| Formula | Space group | Functional | Result |
|---|---|---|---|
| AgZrY | Cmcm, orthorhombic | r2SCAN | average atomic basin volume of yttrium from Bader analysis 17.6 Å3; average atomic basin volume of zirconium from Bader analysis 24.7 Å3; average atomic basin volume of silver from Bader analysis 29.0 Å3 |
| YbSmSe3 | Cmcm, orthorhombic | r²SCAN+rVV10 | ΔEf -2.1 eV per atom |
| Ga7Ni16Zr6 | Fm-3m, cubic | r2SCAN | g(EF) 0.75 per eV per atom |
| Cu3Sc2Y | P4/mmm, tetragonal | r2SCAN | yttrium 4d occupation number per atom 2.3; centre of gravity of the occupied Y 4d states with respect to the Fermi energy -2.02 eV; scandium 3d occupation number per atom 1.9; centre of gravity of the occupied Sc 3d states with respect to the Fermi energy -1.90 eV; copper 3d occupation number per atom 9.7; centre of gravity of the occupied Cu 3d states with respect to the Fermi energy -3.32 eV |
| Eu2PbI6 | R-3m, rhombohedral | r²SCAN+rVV10 | electron effective mass mn* (density of states) 0.64 m_e; effective DOS Nc (T = 300 K) 1.3e+19 cm⁻³; spacing of the two lowest conduction bands in the spin channel of the CBM 0.78 eV; absolute energy difference between the majority- and minority-spin conduction band edges 0.00 eV; hole eff. mass 18 m_e; mh* (DOS) 12 m_e |
| NpTh2Rb3N6 | C2/m, monoclinic | r2SCAN | nearest-neighbour bond length d(Np–N) 2.15 angstrom; nearest-neighbour bond length d(Th–N) 2.45 angstrom; nearest-neighbour bond length d(Rb–N) 3.04 angstrom |
| TiPt5Ga | P4/mmm | r2SCAN | ΔEf -0.8 eV per atom |
| Sr3Pd2Au2Sn4 | Immm | r2SCAN | ΔEf -0.8 eV per atom |
| Rh3NdSi2 | P6/mmm, hexagonal | r2SCAN | shear modulus 106 GPa; Young's modulus E 267 GPa; negative ratio of transverse to axial strain 0.26; theoretical density 8.65 g/cc; bulk modulus −V(∂P/∂V) 184 GPa; universal anisotropy index A^U 0.07 |
| Ga2RhMg3Y3 | P-62m, hexagonal | r2SCAN | incompressibility 69 GPa |
| Th2CCl3 | C2/m, monoclinic | r²SCAN+rVV10 | incompressibility 37 GPa |
| MoVTa3Se10 | R3m, rhombohedral | r²SCAN+rVV10 | atomic volume 22 Å³/atom |